Computed values

Task: estimate the r2SCAN+rVV10 result for HfCp2Cl2 adsorbed on Si(100)-(2×1), with one Cl on each dimer atom (not dissociated, surface concentration 0.85E14 cm-2).
Answer: closest-contact distance between adsorbate Hf and surface Cl atoms not bonded to each other 4.20 Å, largest Hf-C bond length change, adsorbed minus free molecule 0.023 Å, largest Hf-Cl bond length change, adsorbed minus free molecule 0.012 Å and largest change in C-C bond length on adsorption -0.011 Å

Q: What does r2SCAN+rVV10 give for Hf(NEtMe)4 adsorbed on Si0.5Ge0.5(100)-(2×1), with one Cl on each dimer atom (not dissociated, surface concentration 0.41E14 cm-2) (remark: the gap nearly closes, so it's sensitive to the cell and method; one random arrangement of the alloy)?
A: The closest-contact distance between adsorbate Hf and surface Cl atoms not bonded to each other is 4.20 Å, the largest Hf-N bond length change, adsorbed minus free molecule is -0.015 Å and the largest C-H bond length change, adsorbed minus free molecule is 0.011 Å.